According to rev-vdW-DF2, solid CuGa2(C5H10O2)2(tBu)4 (C5H10O2 has SMILES CC(C)(C[O-])C[O-]) (crystalline molecular solid, P-1, 3 formula units per primitive unit cell, crystallographic disorder removed in the model) has a density of 1.333 g/cm³.
According to r2SCAN+rVV10, Pca2₁ HfO2 with Y on 6.25% and V on 6.25% of the cation sites (unstressed, disorder represented by a single Hf28Y2V2O64 quasirandom cell) has a density of 9.786 g/cm³ and an effective polar phonon frequency of 238 cm-1.
At the PBEsol level, Al randomly substituted for Si in cubic NiSi2 in #225 (defect-to-lattice-site ratio 12.1:100, corresponding to 18% of the silicon positions) shows a density of 4.82 g/cm³ and a volume change from the perfect crystal with as many sites (uncertain by 0.5 points or more) of 0.6 %.
At the PBEsol level, chemical (antisite) disorder in cubic Al2Au in #225 (long-range atomic order 0.00, ordered limit 1, random limit 0) (remark: the lattice partly rebuilt itself on relaxing; a cell changed shape, which a film might not allow; not fully relaxed) shows a density of 7.69 g/cm³ and a volume change from the perfect crystal with as many sites (uncertain by 0.5 points or more) of 0.4 %.